Calculated properties

| Crystal | Space group | Case | Functional | Energy of substitution [eV] |
|---|---|---|---|---|
| α-HgS | - | point defect Sb_S, 1-in-12 replacement | SevenNet-0 (machine-learned potential) | 0.44 |
| Hg3S2Te | C2, No. 5 | point defect Se_S, 1-in-8 replacement | PET-OMAD-S+D3(BJ) (machine-learned potential) | 0.19 |
| Al3As2Sb | Cm, No. 8 | point defect Be_Al (next to 3 As and 1 Sb), 1-in-15 replacement | PET-OMAD-S (machine-learned potential) | 0.76 |
| Ge3C | P-3m1, No. 164 | point defect Sb_Ge (next to 4 Ge), 1-in-24 replacement | PET-OMAD-S (machine-learned potential) | 1.23 |